Computed values

## ZrTi3C2Se2 (P3m1)
DFT (PBEsol) results
calculated band gap: 0.00 eV

## CaSnAs₂O₈ (C2/m, No. 12)
r2SCAN meta-GGA results
shear modulus (Hill average): 42.39 GPa
Young's modulus (Hill average): 104.3 GPa
Poisson's ratio (Hill average): 0.231
longitudinal speed of sound in a polycrystal: 5.221 km/s
transverse speed of sound in a polycrystal: 3.089 km/s

## MnCo₃Ni₁₂ (P4/mmm, No. 123)
DFT (PBEsol) results
density of states within about 0.4 eV of the Fermi level: 1.284 states/eV per atom
spin polarisation near the Fermi level: -58.98 %
largest spin moment on one atom: 3.187 μB

## Sc₂RuIr (Fm-3m, No. 225)
GW (G0W0 from PBE) results
density of states within about 0.2 eV of the Fermi level: 0.514 states/eV per atom
mean Fermi velocity: 6.838 10⁵ m/s